DFT results

hydroxylated wurtzite ZnO(0001) with 5.6 bridging OH/nm², reaction O-H* + InCp → O-In* + CpH (first ligand exchange), 1.08 nm² simulation cell by HSE06-D3(BJ)//r²SCAN+rVV10 (remark: not checked against measurements; a bond of the adsorbed molecule has already changed; the polar slab has an unscreened field) -> precursor-state adsorption energy before reaction (negative = bound) -1.51 eV
H-passivated Ge0.875Sn0.125(001)-2×1, except at the reaction site, pseudomorphic to Ge with −1.9% in-plane strain, reaction SiH2Cl2(g) → SiH2Cl* + Cl* (dissociative adsorption) at the two atoms of one dimer (bare Ge and bare Ge), 2.56 nm² simulation cell by r²SCAN+rVV10 (remark: not checked against measurements; one random arrangement of the alloy) -> precursor-state adsorption energy before reaction (negative = bound) -0.44 eV, ΔE_rxn from the separated reactants to the product -1.56 eV
unpassivated hexagonal La2O3(0001), etch step *LaBr2 + HBr(g) → *LaBr2-Br + H (on 1 O), where Br is shared with La (HBr splitting its H-Br bond; once the site has reacted with 2 HBr), lateral cell size: 1.20 nm² by RPBE//r²SCAN+rVV10 (remark: not checked against measurements) -> adsorption energy of the pre-reaction complex (negative if exothermic) 0.03 eV, reaction energy ΔE_r (product relative to isolated reactants) -1.39 eV
Cl/Si(100)-(2×1) with Cl-Si-Si-Cl dimers, etch step (*Si)2(*SiCl)CCl + HCl(g) → (*Si)2CHCl + *SiCl2 (HCl breaking the C-Si dimer bond; C in place of the reacting Si atom), lateral cell size: 1.18 nm² by r²SCAN+rVV10 (remark: not checked against measurements) -> adsorption energy of the pre-reaction complex (negative if exothermic) -0.16 eV, reaction energy ΔE_r (product relative to isolated reactants) -1.41 eV